First-principles data

Si at the Σ5 (210)[001] symmetric tilt grain boundary in bcc W (1.11 solute atoms per nm²) was studied in RPBE (remark: the same calculation in r2SCAN missed its lab check), where its minimum segregation energy over all sites, relative to the most stable bulk W site (negative if bound) equals -2.14 eV.